Simulation summary

Calculations on HfMoSi (space group P6̄2m) with r²SCAN yield a solar absorptance of a flat surface of 49 %, a −Re(ε)/Im(ε) at a wavelength of 633 nm of 0.00 and a R at 633 nm of 48 %. With r2SCAN+rVV10, we obtain for BiNbSe₂ (space group P6̄m2) a solar absorptance of a flat surface of 47 %, a −Re(ε)/Im(ε) at a wavelength of 633 nm of 0.00 and a R at 633 nm of 41 %. Calculations on BaGe₂ (space group Fd3̄m) with r²SCAN yield a solar absorptance of a flat surface of 25 %, a −Re(ε)/Im(ε) at a wavelength of 633 nm of 0.98, a R at 633 nm of 68 %, a daylight transmittance at a film thickness of 10 nm of 35 %, a polarization-dependent reflectance difference (633 nm) of 0 points and a second-highest principal plasma energy divided by the highest of 1. Calculations on Mg2Cd (space group I4/mmm) with r²SCAN yield a solar absorptance of a flat surface of 12 %, a −Re(ε)/Im(ε) at a wavelength of 633 nm of 2.66, a R at 633 nm of 89 %, a daylight transmittance at a film thickness of 10 nm of 21 %, a polarization-dependent reflectance difference (633 nm) of 3 points and a second-highest principal plasma energy divided by the highest of 0.95. With r2SCAN+rVV10, we obtain for ZrSn₂ (space group Fddd) a solar absorptance of a flat surface of 43 % and a −Re(ε)/Im(ε) at a wavelength of 800 nm of 0.00. With r²SCAN, we obtain for Li₂Au (space group I4/mcm) a solar absorptance of a flat surface of 24 %, a −Re(ε)/Im(ε) at a wavelength of 633 nm of 2.16, a R at 633 nm of 79 % and a daylight transmittance at a film thickness of 10 nm of 54 %. Calculations on NiAs-type RhTe with r²SCAN yield a solar absorptance of a flat surface of 35 %, a −Re(ε)/Im(ε) at a wavelength of 633 nm of 0.47, a R at 633 nm of 62 % and a light transmittance τv for a 10-nm-thick layer of 35 %. Calculations on Ca₂Cu (space group Pnma) with r²SCAN yield a solar absorptance of a flat surface of 26 %, a −Re(ε)/Im(ε) at a wavelength of 555 nm of 1.73, a R at 555 nm of 75 %, a daylight transmittance at a film thickness of 10 nm of 58 % and a polarization-dependent reflectance difference (555 nm) of 4 points. With r²SCAN, we obtain for Mg₂AuAl₃ (space group P6₃/mmc) a solar absorptance of a flat surface of 27 %, a −Re(ε)/Im(ε) at a wavelength of 300 nm of 1.68, a R at 300 nm of 75 %, a daylight transmittance at a film thickness of 10 nm of 13 %, a polarization-dependent reflectance difference (300 nm) of 0 points and a second-highest principal plasma energy divided by the highest of 1. With r²SCAN, we obtain for Ni₂P (space group Fm3̄m) a solar absorptance of a flat surface of 37 %, a −Re(ε)/Im(ε) at a wavelength of 633 nm of 0.40, a R at 633 nm of 50 %, a polarization-dependent reflectance difference (633 nm) of 0 points, a second-highest principal plasma energy divided by the highest of 1 and a daylight transmittance at a film thickness of 10 nm of 42 %. With r²SCAN, we obtain for hexagonal Mo₅Si₃ a solar absorptance of a flat surface of 40 %, a −Re(ε)/Im(ε) at a wavelength of 633 nm of 0.00, a R at 633 nm of 52 %, a polarization-dependent reflectance difference (633 nm) of 1 points and a second-highest principal plasma energy divided by the highest of 0.70. With r²SCAN, we obtain for ScTi₃Fe₈Si₄ (space group Pm3̄m) a solar absorptance of a flat surface of 50 %, a −Re(ε)/Im(ε) at a wavelength of 633 nm of 0.00, a R at 633 nm of 54 %, a polarization-dependent reflectance difference (633 nm) of 0 points and a second-highest principal plasma energy divided by the highest of 1. Calculations on LiMg₂In (space group P4/mmm) with r²SCAN yield a solar absorptance of a flat surface of 23 %, a −Re(ε)/Im(ε) at a wavelength of 250 nm of 2.82, a R at 250 nm of 78 % and a daylight transmittance at a film thickness of 10 nm of 20 %. With r²SCAN, we obtain for Li₇Pd₄Ga₅ (space group P4̄3m) a solar absorptance of a flat surface of 20 %, a −Re(ε)/Im(ε) at a wavelength of 633 nm of 2.36, a R at 633 nm of 82 %, a daylight transmittance at a film thickness of 10 nm of 46 %, a polarization-dependent reflectance difference (633 nm) of 0 points and a second-highest principal plasma energy divided by the highest of 1. Calculations on Sr₂Pb₃ (space group P4/mbm) with r²SCAN yield a solar absorptance of a flat surface of 45 %, a −Re(ε)/Im(ε) at a wavelength of 633 nm of 0.21, a R at 633 nm of 55 % and a daylight transmittance at a film thickness of 10 nm of 32 %. With r²SCAN, we obtain for Li₂Mg₂Hg₅Cd (space group P4/mmm) a solar absorptance of a flat surface of 14 %, a −Re(ε)/Im(ε) at a wavelength of 300 nm of 1.80, a R at 300 nm of 71 %, a daylight transmittance at a film thickness of 10 nm of 24 %, a polarization-dependent reflectance difference (300 nm) of 3 points and a second-highest principal plasma energy divided by the highest of 1. Calculations on CaGaSi (space group P-6m2) with r²SCAN yield a solar absorptance of a flat surface of 54 %, a −Re(ε)/Im(ε) at a wavelength of 633 nm of 0.00, a R at 633 nm of 27 %, a daylight transmittance at a film thickness of 10 nm of 43 %, a polarization-dependent reflectance difference (633 nm) of 5 points and a second-highest principal plasma energy divided by the highest of 1. With r²SCAN, we obtain for MgHg (space group Pm-3m) a solar absorptance of a flat surface of 9 %, a −Re(ε)/Im(ε) at a wavelength of 555 nm of 5.54, a R at 555 nm of 93 %, a daylight transmittance at a film thickness of 10 nm of 35 %, a polarization-dependent reflectance difference (555 nm) of 0 points and a second-highest principal plasma energy divided by the highest of 1. With r²SCAN, we obtain for YTe₂ (space group P4/nmm) a solar absorptance of a flat surface of 52 %, a −Re(ε)/Im(ε) at a wavelength of 633 nm of 0.00, a R at 633 nm of 30 % and a daylight transmittance at a film thickness of 10 nm of 60 %. Calculations on Ti2AlSi3 (space group Amm2) with r²SCAN yield a solar absorptance of a flat surface of 47 %, a −Re(ε)/Im(ε) at a wavelength of 250 nm of 0.00, a R at 250 nm of 54 % and a daylight transmittance at a film thickness of 10 nm of 21 %. Calculations on Na₂CaHg (space group P4mm) with r2SCAN+rVV10 yield a solar absorptance of a flat surface of 17 %, a −Re(ε)/Im(ε) at a wavelength of 555 nm of 3.03, a R at 555 nm of 82 %, a daylight transmittance at a film thickness of 10 nm of 65 %, a polarization-dependent reflectance difference (555 nm) of 2 points and a second-highest principal plasma energy divided by the highest of 0.90. Calculations on SrCa₃Pt (space group Cmmm) with r²SCAN yield a solar absorptance of a flat surface of 36 %, a −Re(ε)/Im(ε) at a wavelength of 633 nm of 1.00, a R at 633 nm of 65 %, a daylight transmittance at a film thickness of 10 nm of 54 %, a polarization-dependent reflectance difference (633 nm) of 14 points and a second-highest principal plasma energy divided by the highest of 0.93. With r²SCAN, we obtain for AcNi2As2 (space group I4/mmm) a solar absorptance of a flat surface of 46 %, a −Re(ε)/Im(ε) at a wavelength of 633 nm of 0.00, a R at 633 nm of 47 %, a daylight transmittance at a film thickness of 10 nm of 44 %, a polarization-dependent reflectance difference (633 nm) of 7 points and a second-highest principal plasma energy divided by the highest of 0.94. Calculations on Y₂Pt (space group Pnma) with r²SCAN yield a solar absorptance of a flat surface of 49 %, a −Re(ε)/Im(ε) at a wavelength of 450 nm of 0.08, a R at 450 nm of 40 % and a polarization-dependent reflectance difference (450 nm) of 23 points. With r2SCAN+rVV10, we obtain for ZrMo₃ (space group Pm3̄n) a solar absorptance of a flat surface of 32 %, a −Re(ε)/Im(ε) at a wavelength of 633 nm of 0.45, a R at 633 nm of 70 %, a daylight transmittance at a film thickness of 10 nm of 15 %, a polarization-dependent reflectance difference (633 nm) of 0 points and a mean imaginary relative permittivity ε″ due to interband transitions in the 800–2500 nm range of 73.6. With r2SCAN+rVV10, we obtain for LiAcSb₂Se (space group I4/mmm) a solar absorptance of a flat surface of 41 %, a −Re(ε)/Im(ε) at a wavelength of 1064 nm of 2.09, a R at 1064 nm of 66 %, a daylight transmittance at a film thickness of 10 nm of 66 % and a polarization-dependent reflectance difference (1064 nm) of 69 points. Calculations on CaAuGa (space group Pnma) with r²SCAN yield a solar absorptance of a flat surface of 40 %, a −Re(ε)/Im(ε) at a wavelength of 633 nm of 0.00, a R at 633 nm of 49 % and a light transmittance τv for a 10-nm-thick layer of 26 %. With r2SCAN+rVV10, we obtain for YBH (space group Cmcm) a solar absorptance of a flat surface of 55 %, a −Re(ε)/Im(ε) at a wavelength of 633 nm of 0.00, a R at 633 nm of 32 %, a daylight transmittance at a film thickness of 10 nm of 63 %, a polarization-dependent reflectance difference (633 nm) of 28 points and a second-highest principal plasma energy divided by the highest of 0.60. Calculations on ScThS₃ (space group Cmcm) with r2SCAN+rVV10 yield a solar absorptance of a flat surface of 70 %, a −Re(ε)/Im(ε) at a wavelength of 633 nm of 0.00 and a R at 633 nm of 13 %. Calculations on SrTlIn₂ (space group P4/mmm) with r2SCAN+rVV10 yield a solar absorptance of a flat surface of 17 %, a −Re(ε)/Im(ε) at a wavelength of 532 nm of 2.01, a R at 532 nm of 82 %, a daylight transmittance at a film thickness of 10 nm of 28 %, a polarization-dependent reflectance difference (532 nm) of 1 points and a second-highest principal plasma energy divided by the highest of 0.98. With r2SCAN+rVV10, we obtain for BiThTe (space group P4/nmm) a solar absorptance of a flat surface of 52 %, a −Re(ε)/Im(ε) at a wavelength of 633 nm of 0.00 and a R at 633 nm of 35 %. Calculations on Rb₂Au₃ (space group Immm) with r²SCAN yield a solar absorptance of a flat surface of 57 %, a −Re(ε)/Im(ε) at a wavelength of 633 nm of 0.00, a R at 633 nm of 36 %, a daylight transmittance at a film thickness of 10 nm of 43 %, a polarization-dependent reflectance difference (633 nm) of 37 points and a second-highest principal plasma energy divided by the highest of 0.94.